First-principles data

compound, symmetry, case, theory, remark, result
"SiMe2(NMe2)2 adsorbed on hydroxylated rutile SnO2(110), with 4.7 terminal OH and 4.7 bridging OH per nm²", -, "coverage 0.78 per nm², intact", r2SCAN+rVV10, -, "shortest O-H···N hydrogen bond length, from surface H to acceptor N 1.79 Å; largest change in Si-N bond length on adsorption 0.029 Å; largest change in C-N bond length on adsorption 0.021 Å; largest change in Si-C bond length on adsorption -0.014 Å"
reaction Cu(hfac)(vtms)* → Cu(CF3C(O)CC(CF3)O)(vtms)* + H* on Al-terminated θ-CuAl2(001) precovered with 5.5 CH3 per nm², -, "1.83 nm² cell, hfac: hexafluoroacetylacetonate, vtms: vinyltrimethylsilane, SiC5H12", harmonic transition-state theory on r2SCAN+rVV10//rev-vdW-DF2, "the same calculation in rev-vdW-DF2 missed its lab check on clean surfaces' barriers; the surface itself rearranges; the layer rearranges into a higher form than its reference, and a lower one may exist; may be too fast, as any rise to the separated fragments isn't counted", "log10 γ (reaction probability per gas-phase collision with the surface, no blocking by the layer, 300 °C) -0.7"
tungsten, -, substitutional Sc impurity, PBEsol, this method missed its lab check, "ΔEf at a hydrostatic volume change ΔV/V0 = -1.5% 58 meV; ΔEf at a hydrostatic volume change ΔV/V0 = +1.5% -65 meV; change in defect formation energy at -2% biaxial strain in the (110) plane 68 meV; change in defect formation energy at +2% biaxial strain in the (110) plane -125 meV; formation energy change ΔE_form (uniaxial stress ∥ [100], -1% strain) 15 meV; formation energy change ΔE_form (uniaxial stress ∥ [100], +1% strain) -21 meV"
gaseous ScCl3, -, name: scandium trichloride, PBE0-D3(BJ)//ωB97X-D3(BJ), not checked against measurements, ionisation energy (vertical) 11.17 eV; adiabatic ionization energy 10.73 eV; vertical electron affinity EA_v 1.63 eV; electron affinity (adiabatic) 1.86 eV; VDE (anion) 2.16 eV
T-phase (P42/nmc) Hf0.5Zr0.5O2 (112) film with 8 layers of metal ions and vacuum on both sides, -, "indexed on a 3.6 × 3.6 × 5.2 Å cell, Hf and Zr in alternate planes, with 1 × (O replaced by NH) on each face per 37 Å² cell", r2SCAN on r2SCAN+rVV10 geometries, not checked against measurements; it may have no barrier to the lower form; sensitive to the arrangement of H; only metastable, size of the vacuum-level shift from one face to the other 0.69 eV
zinc blende GeSi, "F-43m, No. 216", "N dopant on a Ge site, ordered model, neutral, 1 unpaired electron, N relaxed off the site, 1e20 defects/cm³", HSE06 (partly with r2SCAN force constants) + T-matrix and Boltzmann transport, "the same calculation in r2SCAN missed its lab check; leaves out scattering by the defect's spin or reorientation; from a small supercell, whose images affect the defect strongly; the real, disordered material conducts heat much less well", relative lowering of the 300 K lattice thermal conductivity 64 %; extra thermal resistivity at room temperature 13 m K/kW
adsorbate-free Ru(0001), -, "C atom (bonded to 3 H and Si; C-Si 1.86 Å; one of 2 alike) of intact adsorbed SiHMe3, coverage 0.99 per nm²", RPBE ΔSCF on r2SCAN+rVV10 geometries, "not checked against measurements; at best metastable, as a reacted form is lower", "core-level C 1s binding-energy shift (relative to C bonded to 3 H and Si in gaseous SiHMe3, after adding the adsorbate-free surface's work function) -1.04 eV"
aqueous Ti-O scission with HF as the etching species (TiF3-OTi(OH)3 cluster for TiO2), -, "3 further explicit waters, etchant at 1 mol/L, a path on which the metal first binds the new group", r2SCAN-D4/SMD//B3LYP-D4, "this method missed its lab check; rough, as its top isn't a saddle; the metal has fewer neighbors than in many solids, so may react far more easily than its film; the metal may hold too few waters; ωB97M-V's barriers on metals are below measured ones; forms with a further bridge, which can be much lower, were left out", Δ‡G at 25 °C (greatest increase from the reactants or any preceding local minimum) 54.7 kJ/mol; base-10 logarithm of the per-bond Eyring rate in s⁻¹ at 25 °C and an etchant concentration of 1 mol L⁻¹ 3.2
gas-phase reaction InMe2(OiPr) + HF → InMe2F + iPrOH, -, -, r2SCAN-D4//PBE0-D3(BJ), not checked against measurements, "reaction enthalpy change, ΔH_rxn (298 K) -47.1 kJ/mol"
gas-phase dissociative electron attachment e⁻ + GeF4(NCMe) → GeF3(NCMe) + F⁻, -, NCMe: acetonitrile, r2SCAN-D4//ωB97X-D3(BJ), not checked against measurements, 0 K thermochemical threshold energy 1.85 eV
gallium arsenide, -, "N interstitial, charge -1, no free-carrier scattering, 1e20 defects/cm³", HSE06 (partly with r2SCAN force constants) + T-matrix and Boltzmann transport, "the same calculation in r2SCAN missed its lab check on dopants that give free carriers; the defect's scattering is probably a little low; from a small supercell, whose images affect the defect strongly; rough, as an atom is too loosely held to be harmonic", mean phonon relaxation rate due to defect scattering at 0.5 THz 0.21 ns⁻¹; mean phonon relaxation rate due to defect scattering at 1 THz 8.1 ns⁻¹; mean phonon relaxation rate due to defect scattering at 1.5 THz 130 ns⁻¹; mean phonon relaxation rate due to defect scattering at 2 THz 73 ns⁻¹; mean phonon relaxation rate due to defect scattering at 3 THz 51 ns⁻¹; mean phonon relaxation rate due to defect scattering at 4 THz 16 ns⁻¹
parallel bilayer of WSi2N4 on MoSi2N4 in AbBcBbA CaAbAaC stacking, -, "sites lettered from the bottom, anions in capitals, strained to a common lattice", HSE06-D3(BJ) on r2SCAN+rVV10 geometries, "not checked against measurements; sensitive to the layer spacing, which this method didn't relax", energy relative to AbBcBbA BcCaCcB stacking -0.03 meV per unit cell
CNH2 on Mo(111), -, -, RPBE//rev-vdW-DF2, the same calculation in rev-vdW-DF2 missed its lab check, "formation energy E_f with respect to gaseous CH4, NH3 and H2 1.35 eV"
an O vacancy in a stack of monoclinic HfO2(010) between Pt(111) electrodes, -, "4.5 Å from the electrode's outer plane at interface 2, in the monoclinic HfO2, at a site bonded to 3 Hf, 9.4×10¹³ per cm²", LAK, one site in one model; run without spin, number of electrons transferred from the defect to the electrode (Bader) 0.92
Ti-alloyed polar Pca2₁ Hf0.5Zr0.5O2 with Ti on 6.25% of cation sites, -, "stress-free, one quasi-random Hf15Zr15Ti2O64 cell, uniform polarization reversal with oxygen crossing the cation planes, through Pbcm", r2SCAN, the same calculation in r2SCAN+rVV10 missed its lab check; real films switch at far lower fields, "intrinsic coercive field from the maximum slope of the switching path, forward 15.3 MV/cm; intrinsic coercive field for backward switching, from the steepest slope of the energy path 15.4 MV/cm"
amorphous phase of Al2O3, -, "reaction Al-O + HF → Al-F + H-O of one molecule with one Al-O bond, at one 1.74 Å bond picked as typical, with the attacked Al bonded to 4 O, and the leaving O to 3 Al at angles of 114° and 116° to the bond", r2SCAN+rVV10, a learned potential made the glass; other bonds change too; the molecule splits at another bond first; the attacked bond doesn't fully break, ΔZPE of reaction (vs. free molecule + bare glass) 0.13 eV
zinc blende ZnS, -, "S vacancy, in its lowest form at each charge", r2SCAN, not checked against measurements, "elastic dipole P at charge +2, Fermi level at the valence band maximum, with Pij = P δij (positive for expansion of the host) 10.5 eV"
an isolated pair of neutral Br and Y atoms, -, "lowest electronic state found, relative to the separate atoms", scalar-relativistic MP2, not checked against measurements, interaction energy at a separation of 1.5 Å 24.27 eV; interaction energy at a separation of 1.6 Å 14.91 eV; interaction energy at a separation of 1.8 Å 3.790 eV; interaction energy at a separation of 2 Å -1.581 eV; interaction energy at a separation of 2.2 Å -3.984 eV
InGaZnO4 (amorphous), -, "O atom (neighbours Ga at 1.84 Å (which has 4 O), Zn at 2.04 Å (5 O), In at 2.13 Å (6 O)), defect-free, quenched sample 8, 1 eV broadening, energy scale calibrated to ZnO's measured peak", LAK with a full core hole on r2SCAN geometries, not checked against measurements; a learned potential made the glass, X-ray absorption cross-section σ at O K-edge peak 1 of 2 1.05 Mb; X-ray absorption cross-section σ at the 2nd of 2 O K-edge peaks 0.67 Mb
polar orthorhombic (Pca21) Hf0.5Zr0.5O2 with Mg on 3.12% of the cation sites and compensating vacancies on 1.56% of the O sites, -, "(111) film at +3% biaxial strain, one quasi-random Zr16Hf15MgO63 cell", HSE06 on r2SCAN+rVV10 geometries, not checked against measurements, theoretical energy gap (counting any defect levels) 5.27 eV
Si-alloyed polar Pca2₁ Hf0.5Zr0.5O2 with Si on 6.25% of cation sites, -, "(001) film at -3% biaxial strain, one quasi-random Hf15Zr15Si2O64 cell, single domain, axis 1 the long one and 3 along the polarization as counted from fluorite", LDA, not checked against measurements; functionals disagree widely, piezoelectric stress constant e33 -0.37 C m⁻²
bare TiN(100) slab, -, "reaction Mo(cht)(CO)3 → Mo(cht)(CO)2* + CO* (Mo(cht)(CO)3 = tricarbonyl(cycloheptatriene)molybdenum), 1.16 nm² cell", r2SCAN+rVV10, this method missed its lab check on barriers, transition-state energy relative to the separated reactants -1.06 eV
amorphous oxide of In and Ga in the atomic ratio 1:2, -, "Ga atom (neighbours O at 1.81, 1.83 and 1.84 Å; nearest metal In at 2.81 Å; 2.96 Å from the defect) at an O vacancy holding one H (charge 0; as H on metal; the missing O was bonded to 3 In and 1 Ga; nearest metals Ga at 1.8 Å, In at 2.2 Å, In at 2.4 Å, In at 2.8 Å and Ga at 3.0 Å)", HSE06 on r2SCAN geometries, not checked against measurements; a learned potential made the glass; this method's Ga and In couplings were 30 to 70% too small in two measured radicals; the isotropic part lacks core polarization; this form is never the stable one in HSE06, ⁶⁹Ga isotropic HFC constant 934 MHz; ⁶⁹Ga principal hyperfine coupling (smallest in magnitude) 873 MHz; intermediate-magnitude principal value of the ⁶⁹Ga hyperfine tensor 875 MHz; largest-magnitude ⁶⁹Ga A-tensor principal component 1053 MHz
dissociation of gas-phase BF2(OH2) on electron capture into neutral F and a loose fragment complex of overall formula BF(OH2)⁻, -, -, B2GP-PLYP-D3(BJ)//ωB97X-D3(BJ), not checked against measurements, 0 K thermochemical threshold energy 2.59 eV
"bare Si0.5Ge0.5(100), with buckled dimers (p(2×2)) versus amorphous SiO2 with 4.1 OH per nm²", -, "initial uptake of SiH4 with no inhibitor, precursor at 10 Pa", transition-state theory on rev-vdW-DF2//r2SCAN+rVV10 (no better than guessing on published processes), "this method missed its lab check on sticking probabilities; first steps on ideal surfaces, not a film's selectivity; one patch of a glass that a learned potential made; the limits are for a further step that takes 1 s or no time; the slab has a lower form; this approach missed its lab check on selectivity", lower limit of the log10 uptake rate ratio (bare SiGe to SiO2) at 500 °C 5.2; lower limit of the log10 uptake rate ratio (bare SiGe to SiO2) at 600 °C 3.3; upper bound on log10 of the uptake rate ratio of bare SiGe to SiO2 at 500 °C 6.7; upper bound on log10 of the uptake rate ratio of bare SiGe to SiO2 at 600 °C 6.0
"Gd-substituted Al0.83Sc0.17N in the layered hexagonal phase, kept flat, with Gd at 4.17% cation-site occupancy", -, "stress-free, one quasi-random Al38Sc8Gd2N48 cell", r2SCAN, the same calculation in HSE06 missed its lab check; 4f levels left out, theoretical energy gap (counting any defect levels) 2.46 eV
V_O defect in the vicinity of the polar-face 4H-SiC/nitrided SiO2 interface, -, "4.6 Å into the amorphous SiO2 from interface 1, the Si face, (0001), of 4H-SiC against nitrided SiO2, at a site bonded to 2 Si", HSE06, one site in one model; one charge is only metastable; this method missed its lab check, "(0/-1) charge transition level above the a-SiO2 VBM 6.62 eV; Ec − E(0/-1), amorphous SiO2 0.85 eV"
monoclinic hafnium oxide, -, "Bi dopant on a Hf site, net spin 1 μB at charge 0 and 0 μB at charge -1", HSE06, one charge is never the lowest (negative U); such energies were too low in their lab check, vertical emission energy for radiative electron capture at charge state 0 2.81 eV; vertical optical transition energy for electron ionization at q = -1 4.65 eV
CuAu-ordered GaAlAs2, P-4m2, "Ir on Al's site, an ordered alloy, with the pure elements as reservoirs", HSE06, a lower state may be missing; a hybrid suits this metal reservoir poorly; not checked against measurements, formation energy ΔEf with the Fermi level at the center of the bandgap 2.79 eV; lowest-formation-energy charge state at midgap 0.00 e; formation energy at the VBM for charge state +1 2.13 eV; formation energy at the VBM for charge state 0 2.79 eV
a-SiO2 with an OH site density of 4.1 sites/nm², -, "bis(ethylcyclopentadienyl)ruthenium adsorbed on a full inhibitor layer of CF3COOH (bound by CF3COOH + OH* → C2O2F3* + H2O; 3.4 per nm²), less one molecule per cell,, 1.45 nm² cell", HSE06-D3(BJ)//r2SCAN+rVV10, not checked against measurements; one patch of a glass that a learned potential made; the slab has a lower form, "adsorption energy for molecular (undissociated) adsorption, negative if favorable -0.79 eV"
the aqueous cleavage of the Si-O bond of SiF3-OPO(OH)2 (a cluster model of phosphosilicate glass) by HF2⁻, -, "3 further explicit waters, etchant at 1 mol/L, associative path", PBE0-D3(BJ)/SMD//B3LYP-D4, this method missed its lab check, Δ‡G at 25 °C (greatest increase from the reactants or any preceding local minimum) 31.4 kJ/mol; base-10 logarithm of the per-bond Eyring rate in s⁻¹ at 25 °C and an etchant concentration of 1 mol L⁻¹ 7.3
added Sc atom in a-Si3N4, -, mean over cells' lowest sites, r2SCAN, not checked against measurements; a learned potential made the glass; the guest binds to a flaw of the glass in some cells; charge or spin leaves the guest in some cells, (+/0) defect level above the top of the valence band 2.24 eV